Computed values

compound, space group, case, functional, remark, result
TaNb2V2N5, P3m1, -, DFT-PBEsol, -, calculated E_g 0.00 eV
Sc2SiGeSe6, R3, "(0001)-plane biaxial strain: -4.5%, cell clamped out of plane", PBE0, -, calculated E_g 2.17 eV
MgLuScIn, F-43m, -, DFT-HSE06, -, bulk modulus B 61 GPa
AsS5F, P1, -, HSE06+D3(BJ), -, bulk modulus B 19 GPa
Nb4InC2Se, P-6m2, -, SevenNet-l3i5 (machine-learned potential), -, V/N 15.5 Å^3/atom
Cs2Mg2SbBi, P4mm, -, DFT-PBEsol, -, enthalpy of formation -0.56 eV per atom
CoRh, Amm2, -, OFR2, -, mean density of states in a window of roughly ±0.2 eV centred on E_F 1.306 states/eV per atom; spin polarization around the Fermi energy 7.57 %; largest atomic spin magnetic moment 1.831 μ_B
Mg2In2S2Se3, P-3m1, -, r²SCAN+D3(BJ)-ATM, -, electron effective mass 0.17 mₑ
Zn2InGa3O8, R-3m, -, LDA (VWN), -, electron effective mass 0.22 mₑ
LuSi2NbO8, I-4m2, -, DFT-PBEsol, without LO-TO splitting, ω_max(Γ) 1052 cm^-1
SrPbHf2O6, Imm2, under uniaxial strain of +2% in the [001] direction, DFT-r2SCAN, -, a 5.770 Å; cell length b 8.106 Å; c 5.956 Å; volumetric mass density 8.915 g/cc; average distance from each atom to its closest neighbor 2.168 Å; shortest bond length from Pb to its first coordination sphere 2.566 Å
MgZrN2, I4_1/amd, (001)-plane biaxial strain: -2%, MS-PBEl, -, V/N 11.3 Å^3/atom